formula & symmetry & case & theory & remark & highest phonon wavenumber at q = 0 (without LO–TO splitting) [1/cm] \\
\hline
Pb3Zn2S2Te3 & Imm2 & - & PET-MAD-S 1.6 (machine-learned potential) & without LO-TO splitting & 242 \\
AlIn$_{6}$Sb$_{7}$ & R3 & - & vdW-DF3-opt1 & without LO-TO splitting & 286 \\
TaAl$_{2}$C$_{2}$ & Immm & - & HISS & without LO-TO splitting & 743 \\
AgPd$_{4}$La & F$\bar{4}$3m & - & PET-OMat-S (machine-learned potential) & without LO-TO splitting & 256 \\
Pd$_{7}$W & Fm$\bar{3}$m & - & EAM (force field) & without LO-TO splitting & 208 \\
GaRhLi$_{2}$ & F$\bar{4}$3m & +2.4% biaxial strain in (001), no Poisson relaxation & MACE-MPA-0 (machine-learned potential) & without LO-TO splitting & 396 \\
Ni$_{4}$AgCo$_{3}$ & P4/mmm & - & MACE-MPA-0 (machine-learned potential) & without LO-TO splitting & 247 \\
Zn$_{2}$Cd$_{4}$S$_{3}$Te$_{3}$ & P3m1 & - & DFT-PBEsol & without LO-TO splitting & 314 \\
ZrSn2 & P6422 & - & MACE-MPA-0 (machine-learned potential) & without LO-TO splitting & 189 \\
Sn$_{2}$NiCo$_{6}$Si$_{2}$ & P3m1 & - & SevenNet-l3i5 (machine-learned potential) & without LO-TO splitting & 434 \\
Sn$_{2}$PtSrGe & I4mm & - & DFT-PBEsol & without LO-TO splitting & 228 \\
TiZrC$_{2}$ & P$\bar{3}$m1 & - & DFT-HSE06 & without LO-TO splitting & 720 \\
Cu$_{4}$PdSr & P$\bar{6}$m2 & - & PET-MAD-S 1.6 (machine-learned potential) & without LO-TO splitting & 232 \\
AlBaGe & P$\bar{6}$m2 & - & WC & without LO-TO splitting & 341 \\
Hf2PtNiSi4 & Pm & - & PET-OMat-S (machine-learned potential) & without LO-TO splitting & 375 \\
Cu$_{5}$HgPt$_{4}$ & P4/mmm & - & PET-OMat-S (machine-learned potential) & without LO-TO splitting & 218 \\
C12H32N2S9 & C2 & - & SevenNet-0+D3(BJ) (machine-learned potential) & without LO-TO splitting & 3198 \\
Ca3ZnO & Pm-3m & - & DFT (LDA) & without LO-TO splitting & 296 \\
Ga$_{2}$NiTa & P4/mmm & - & PET-OMat-S (machine-learned potential) & without LO-TO splitting & 239 \\
Sn$_{4}$Ni$_{6}$Pd & P3m1 & - & MACE-MPA-0 (machine-learned potential) & without LO-TO splitting & 242 \\
Al$_{5}$N$_{3}$As$_{2}$ & Cm & - & MACE-MPA-0 (machine-learned potential) & without LO-TO splitting & 634 \\